Within TASK, oxygen vacancy near the a-HfO2/a-In3GaZn2O8 interface (distance to interface 2 = 2.8 Å, in a-In3GaZn2O8, nearest neighbors 3 × In, 1 × Zn) (remark: one site in one model; shallow levels aren't counted; a lower structure may be missing) is found to have a thermodynamically stable charge state with E_F at the valence band maximum of amorphous In3GaZn2O8 of 2 e and a stable defect charge for the Fermi level at the bottom of the conduction band of amorphous In3GaZn2O8 of 0.00 e.